We ran DFT-r2SCAN on RhPtZnGa in Pmmm and found that its volume is 13.9 Å³/atom.